MnSe4Ti (P-3m1)
functional: HSE06
calculated band gap E_g: 0.00 eV